DFT results

Formula  Case  Theory  Remark  Vertical dissociation energy for removing a neutral fluorine atom at fixed geometry [eV]
F-modified Si(100) (8.5 F atoms/nm² added to the clean p(2×2) buckled-dimer surface)  recoil ejection of F from the surface, topmost F, bonded to 1 surface Si atom, initial velocity along the outward normal, 1.18 nm² supercell, T = 0 K  HSE06 on r2SCAN geometries  the same calculation in r2SCAN missed its lab check on differences between elements' cohesive energies  5.60